First-principles data

Compound & Symmetry & Case & observed & Method & Result \\
\hline
SiO2 & P21/c & B substituting for Si (site 3 of 4), 1 in 16 & undoped SiO2 (quartz, P3121): band gap = 9.0 eV (approximate) & r²SCAN0 & computed maximum gap around the Fermi energy 6.114 eV; computed ε(lowest unoccupied) − ε(highest occupied) 2.331 eV; net μ$_{spin}$ per cell 1 μ_B; highest spin magnetic moment among all atomic sites 0.415 μ_B \\
Cu$_2$ZnSiSe$_4$ & #31 & - & band gap = 2.2 eV (wurtz-stannite, 300 K, indirect) & HSE & computed maximum gap around the Fermi energy 1.687 eV; computed ε(lowest unoccupied) − ε(highest occupied) 1.687 eV \\